Br trapped at a vacancy of Sc in Al3Sc in Pm-3m (Br next to 12 Al, including the vacancy's formation, Br taken from Br2 gas, removed Sc referred to the pure element) was studied in r2SCAN (remark: not checked against measurements), where its energy of solution ΔE_sol (ZPE not included) equals 4.34 eV and its ZPE-corrected solution energy equals 4.35 eV.